melt-quenched amorphous InGaZnO4 (quench rate 270 K/ps), O atom (bonded to 1 In, 1 Ga and 1 Zn; 3.90 Å from the defect) at interstitial H (charge -1; as a hydroxyl; nearest metals Zn at 2.6 Å, In at 2.6 Å, In at 2.7 Å, Ga at 3.0 Å and In at 3.4 Å); HSE06 on r2SCAN geometries (remark: such values missed their lab check; a learned potential made the glass; metals trap two of the electrons, and in HSE06 such forms are almost never as stable as charge +1); C_Q(¹⁷O): 5.21 MHz